r2SCAN run on tetragonal Fe₃Pd₁₂Al in P4/mmm finished: magnetic moment = 0.84 μB/atom
r2SCAN+rVV10 run on triclinic KHfH₂Cl₈ in P-1 finished: magnetic moment = 0.08 μB/atom
r2SCAN+rVV10 run on triclinic TlHg₂PuBr₈ in P-1 finished: magnetic moment = 0.42 μB/atom
r2SCAN run on orthorhombic ZrCo₂Ni in Cmcm finished: magnetic moment = 0.00 μB/atom
r2SCAN run on LaTiAs2 in R-3m finished: magnetic moment = 0.00 μB/atom
r2SCAN run on Ti2FeCo3 in R-3m finished: magnetic moment = 0.78 μB/atom
r2SCAN run on monoclinic FeCo₂Ni₃ in P2₁/m finished: magnetic moment = 1.43 μB/atom
r2SCAN+rVV10 run on trigonal KNaRhCl₆ in P312 finished: magnetic moment = 0.00 μB/atom